Computed values

CCSD(T)//ωB97X-D3(BJ) predicts that dissociative electron attachment to gas-phase CF2ClBr yielding Cl⁻ and CF2Br (remark: not checked against measurements) has a thermochemical threshold energy at 0 K of -0.11 eV.